Computed values

Calculations on BiTi(PO4)3 (R-3) with r2SCAN+U+rVV10 yield a net spin moment of 0.00 μB/atom. Calculations on KRu4Ga2Al3 (P4/nmm) with r2SCAN+rVV10 yield a net spin moment of 0.00 μB/atom.